Task: estimate the RPBE on r2SCAN geometries result for tantalum impurity atoms dissolved in Nb₄N₃ (I4/mmm) (rich limits from the elemental reference phases or the onset of spontaneous vacancy formation, neglecting secondary compound phases) (remark: the same calculation in r2SCAN missed its lab check).
Answer: equilibrium activation energy of diffusion by Nb vacancies, from its most stable site (Nb-rich) 4.61 eV and equilibrium activation energy of diffusion by Nb vacancies, from its most stable site (N-rich) 3.24 eV

Task: estimate the HSE06 hybrid DFT result for F on O's site next to Ga on Al's site in theta-Al2O3 (C2/m) (in its lowest form at each charge) (remark: the pair may not be bound; not checked against measurements).
Answer: transition level above the valence band top at a hydrostatic volume change of -1.5% (+1/-1) 5.236 eV, transition level above the valence band top at a hydrostatic volume change of +1.5% (+1/-1) 5.170 eV, transition level above the valence band top at -2% biaxial strain in the (001) plane (+1/-1) 5.275 eV, transition level above the valence band top at +2% biaxial strain in the (001) plane (+1/-1) 5.136 eV, transition level above the valence band top at -1% strain under uniaxial stress along [100] (+1/-1) 5.218 eV and transition level above the valence band top at +1% strain under uniaxial stress along [100] (+1/-1) 5.193 eV

Q: What does r2SCAN molecular dynamics give for the S PKA in WS₂ (tungsten disulfide) (2H structure, 3-fold W coordination, 150 atoms per simulation cell, 0 K, r2SCAN+rVV10 lattice, initial velocity ≈3° from [10-10] and 65° from one of the atom's outgoing bond vectors, along a line missing the W 3.7 Å ahead by 1.4 Å, single 24.8 eV recoil event) (remark: may be off, as a trajectory didn't conserve energy well)?
A: The potential energy over the perfect crystal's (at 442.53 fs) is 17.11 eV, the potential energy over the perfect crystal's (at 664.55 fs) is 13.79 eV and the potential energy over the perfect crystal's (at 994.27 fs) is 12.47 eV.

Q: What does ωB97X-D3(BJ) give for Si(CH₃)(OCH₃)₃ + CH₃OH → Si(OCH₃)₄ + CH₄ (gas-phase protonolysis)?
A: The Si-O distance (new bond in the first product) is 1.63 Å, the Si-O Mayer bond order (new bond in the first product) is 1.21, the Hirshfeld charge on the Si in the first product is 0.55 e, the H-C distance (new bond in the second product) is 1.10 Å and the H-C Mayer bond order (new bond in the second product) is 1.00.